Task: estimate the r2SCAN meta-GGA result for HfPd4Au5 [P-1].
Answer: nearest neighbours (Hf–Pd) 2.76 Å, nearest neighbours (Pd–Au) 2.81 Å and nearest neighbours (Au–Au) 2.84 Å

Task: estimate the r2SCAN meta-GGA result for tetragonal Au1 C1 Cu1 Sc2 [No. 123].
Answer: unscreened plasma energy of free electrons 5.04 eV, least unscreened plasma energy over polarisations 4.86 eV, lowest plasmon 12.90 eV, sunlight absorbed by an opaque piece 45 %, daylight through a 10 nm film 31 % and width of hyperbolic range 0.00 eV

Q: What does r2SCAN+rVV10 give for rhombohedral Cl3 I3 Te1 Tl8 [No. 166]?
A: The electrons per atom (filled shells, Tl 6s) is 1.9, the band centre from the valence band top (filled shells, Tl 6s) is -4.40 eV, the electrons per atom (filled shells, Tl 6p) is 0.9, the electrons per atom (filled shells, Te 5s) is 1.7, the band centre from the valence band top (filled shells, Te 5s) is -9.90 eV and the electrons per atom (filled shells, Te 5p) is 4.4.

Q: What does r2SCAN+rVV10 give for monoclinic La6 S3 Sb1 Se2 [No. 12]?
A: The interband ε2 (0.5 eV) is 70, the interband ε2 (0.75 eV) is 35, the interband ε2 (1 eV) is 12, the interband ε2 (1.25 eV) is 5.6, the interband ε2 (1.5 eV) is 3.4 and the interband ε2 (2 eV) is 2.7.